1. bixbyite indium oxide (Ia-3, no. 206), Hf_In–Zn_In, charge 0, on the In site with 6 O at 2.13 to 2.23 Å and the In site with 6 O at 2.18 Å, atom: Hf with 6 O at 2.03 to 2.19 Å, part of the defect: PBEsol ΔSCF on r²SCAN geometries (remark: such values missed their lab check, which had only other elements; the frozen core may make Hf's shifts 10 to 20% too large) Hf 4f XPS chemical shift vs. Hf on the In site (q = +1) -0.46 eV